HfZrO4(101) (P-1) grown on Pt(100) (Fm-3m) / r²SCAN+rVV10 (remark: an idealized interface; this method failed its lab check) / reciprocal of the relaxed-ion interface capacitance per unit area: 0.8 m²/F / relaxed-ion interfacial contribution to the equivalent oxide thickness: 0.3 angstrom
Pbca HfO2(011) on P63/mmc Ti(0001) / r²SCAN+rVV10 (remark: an idealized interface; this method failed its lab check) / reciprocal of the relaxed-ion interface capacitance per unit area: -1.5 m²/F / relaxed-ion interfacial contribution to the equivalent oxide thickness: -0.5 angstrom
Al2O3(0001) (R-3c) grown on Rh(111) (Fm-3m) / r²SCAN+rVV10 (remark: an idealized interface; this method failed its lab check) / reciprocal of the relaxed-ion interface capacitance per unit area: -1.3 m²/F / relaxed-ion interfacial contribution to the equivalent oxide thickness: -0.5 angstrom
a-Ge3N4 grown on Ge(001), slab 2 of 3 / r²SCAN+rVV10 (remark: an idealized interface; not checked against measurements) / reciprocal of the relaxed-ion interface capacitance per unit area: 0.9 m²/F / relaxed-ion interfacial contribution to the equivalent oxide thickness: 0.3 angstrom
P4/nmm LaOBr(001) on P63/mmc Ru(10-10) / r²SCAN+rVV10 (remark: an idealized interface; this method failed its lab check) / reciprocal of the relaxed-ion interface capacitance per unit area: -0.4 m²/F / relaxed-ion interfacial contribution to the equivalent oxide thickness: -0.1 angstrom
SiO2(001) (P4_12_12) grown on Ni(100) (Fm-3m) / r²SCAN+rVV10 (remark: an idealized interface; this method failed its lab check) / reciprocal of the relaxed-ion interface capacitance per unit area: -2.4 m²/F / relaxed-ion interfacial contribution to the equivalent oxide thickness: -0.8 angstrom
BaF2(111) (Fm-3m) grown on ZrN(100) (Fm-3m) / r²SCAN+rVV10 (remark: an idealized interface; this method failed its lab check) / reciprocal of the relaxed-ion interface capacitance per unit area: -7.2 m²/F / relaxed-ion interfacial contribution to the equivalent oxide thickness: -2.5 angstrom
a-SiO2 grown on Si(111), slab 1 of 3 / r²SCAN+rVV10 (remark: an idealized interface; not checked against measurements) / reciprocal of the relaxed-ion interface capacitance per unit area: 5.1 m²/F / relaxed-ion interfacial contribution to the equivalent oxide thickness: 1.8 angstrom
P4/nmm LaOF(001) on Fm-3m NbN(100) / r²SCAN+rVV10 (remark: an idealized interface; this method failed its lab check) / reciprocal of the relaxed-ion interface capacitance per unit area: -0.5 m²/F / relaxed-ion interfacial contribution to the equivalent oxide thickness: -0.2 angstrom
Mg(OH)2(0001) (P-3m1) grown on Ir(111) (Fm-3m) / r²SCAN+rVV10 (remark: carriers leaked into the film; an idealized interface; this method failed its lab check) / reciprocal of the relaxed-ion interface capacitance per unit area: -3.4 m²/F / relaxed-ion interfacial contribution to the equivalent oxide thickness: -1.2 angstrom
R-3c LaAlO3(01-12) on Fm-3m Pt(100) / r²SCAN+rVV10 (remark: an idealized interface; this method failed its lab check) / reciprocal of the relaxed-ion interface capacitance per unit area: 2.1 m²/F / relaxed-ion interfacial contribution to the equivalent oxide thickness: 0.7 angstrom
Zr3GeO8(101) (I-42m) grown on monolayer WSe2 / r²SCAN+rVV10 (remark: an idealized interface; this method failed its lab check) / reciprocal of the relaxed-ion interface capacitance per unit area: 8.0 m²/F / relaxed-ion interfacial contribution to the equivalent oxide thickness: 2.8 angstrom
Ca(OH)2(0001) (P-3m1) grown on Ta(110) (Im-3m) / r²SCAN+rVV10 (remark: an idealized interface; this method failed its lab check) / reciprocal of the relaxed-ion interface capacitance per unit area: -7.3 m²/F / relaxed-ion interfacial contribution to the equivalent oxide thickness: -2.5 angstrom
HfO2(001) (P4_2/nmc) (distorted by relaxation) grown on Ru(10-11) (P6_3/mmc) / r²SCAN+rVV10 (remark: an idealized interface; this method failed its lab check) / reciprocal of the relaxed-ion interface capacitance per unit area: -0.6 m²/F / relaxed-ion interfacial contribution to the equivalent oxide thickness: -0.2 angstrom
Ia-3 Lu2O3(110) on Im-3m Nb(110) / r²SCAN+rVV10 (remark: carriers leaked into the film; an idealized interface; this method failed its lab check) / reciprocal of the relaxed-ion interface capacitance per unit area: -0.3 m²/F / relaxed-ion interfacial contribution to the equivalent oxide thickness: -0.1 angstrom
Fm-3m BaF2(111) on graphene / r²SCAN+rVV10 (remark: an idealized interface; this method failed its lab check) / reciprocal of the relaxed-ion interface capacitance per unit area: 4.8 m²/F / relaxed-ion interfacial contribution to the equivalent oxide thickness: 1.7 angstrom